DFT results

Crystal; Symmetry; System; Functional; Result
W3PtS2Se6; P3m1; +6.75% shear strain between [1-100] and [0001]; GFN1-xTB (tight binding); density of states within about 0.4 eV of the Fermi energy 0.213 states/eV per atom
Ir3Pt5Si8; Pm, no. 6; under 4.5 GPa; r2SCAN; density of states within about 0.4 eV of the Fermi energy 0.169 states/eV per atom
Pt3Si8Ta5; Pm, no. 6; under biaxial strain of +1.5% in the (001) plane; WC; density of states within about 0.4 eV of the Fermi energy 0.423 states/eV per atom
TaVSe5; Cmmm; -; LDA; density of states within about 0.4 eV of the Fermi energy 0.706 states/eV per atom
B2N3Sb; Cmcm, no. 63; -; LDA; density of states within about 0.4 eV of the Fermi energy 0.311 states/eV per atom
Pt3CoSi4; P21/m; -; WC; density of states within about 0.4 eV of the Fermi energy 0.250 states/eV per atom
Ba2FeNbO6; P4/mmm, no. 123; P4/mmm configuration, 67% heteroatomic pairs; PBE; "density of states within about 0.4 eV of the Fermi energy 0.168 states/eV per atom; spin polarisation near the Fermi level -40.10 %; highest spin moment of any atom 3.839 Bohr magnetons"
Ba3O8Ti3; C2/m, no. 12; under uniaxial strain of +1% in the [100] direction; PBE; "density of states within about 0.4 eV of the Fermi energy 0.307 states/eV per atom; spin polarisation near the Fermi level 44.70 %; highest spin moment of any atom 0.501 Bohr magnetons; strain energy per atom 0.801 meV/atom; uniaxial tensile stress (negative in compression) 1.796 GPa"
MoO8Ti2V; Cmm2, no. 35; -; rSCAN; "density of states within about 0.4 eV of the Fermi energy 0.267 states/eV per atom; spin polarisation near the Fermi level 95.30 %; highest spin moment of any atom 1.507 Bohr magnetons"
B2N3Sc; P63/mmc, no. 194; at the lattice parameters of AlB2N3; r²SCAN+rVV10; density of states within about 0.4 eV of the Fermi energy 0.217 states/eV per atom
C4Si3W; P3m1, no. 156; under biaxial strain of +2.25% in the (0001) plane; GFN1-xTB (tight binding); density of states within about 0.4 eV of the Fermi energy 0.207 states/eV per atom
IrO8Ru3; C2/m, no. 12; -; BLYP; density of states within about 0.4 eV of the Fermi energy 0.597 states/eV per atom